First-principles data

Ru(0001) (clean surface), ordered monolayer of the carboxylic acid C12H22O2 (R-COOH → RCOO* + ½ H2, R = undec-10-enyl), areal density 3.97 nm⁻², 1-molecule supercell
functional: r2SCAN+rVV10 on rev-vdW-DF2 geometries
remark: not checked against measurements
grafting energy per molecule from the vapour onto the ungrafted surface (favourable when negative): -2.24 eV
work function of the surface without the monolayer: 5.17 eV

α-Al₂O₃ (R3̄c, No. 167), nearest-neighbor La_Al–C_Al pair, charge -2, spin 1/2, about C1 symmetry, nucleus: O with 1 C at 1.43 Å and 3 Al at 1.89 to 2.07 Å, 1.43 Å from the atom with the most spin
functional: HSE06 hybrid DFT
PAW-sphere p spin population of the atom: 0.029 electrons

amorphous multicomponent oxide with In, Ga and Zn cations in a mole ratio of 3:2:1, O atom (bonded to 3 In and 1 Zn; 3.07 Å from the defect) at an O vacancy (charge 0; the missing O was bonded to 2 In and 1 Ga; nearest metals In at 1.5 Å, In at 1.8 Å, Ga at 2.2 Å, In at 3.6 Å and Ga at 3.7 Å)
functional: HSE06 on r2SCAN geometries
remark: such values missed their lab check; a learned potential made the glass; the structure isn't a minimum in HSE06
NQCC C_Q for ¹⁷O: -3.36 MHz

AlN, nearest-neighbor Be_Al–B_Al pair, charge 0, spin 1/2, about C1 symmetry, nucleus: N with 4 Al at 1.87 to 1.90 Å, 2.93 Å from the atom with the most spin
functional: PBEsol on HSE06 geometries
¹⁴N isotropic hyperfine coupling constant: 1.25 MHz
¹⁴N dipolar HFCC A_dip (A∥ = A_iso + 2A_dip): 1.73 MHz
¹⁴N nuclear quadrupole coupling constant: -0.10 MHz
spin density integrated over the atom's Voronoi cell: 0.031 electrons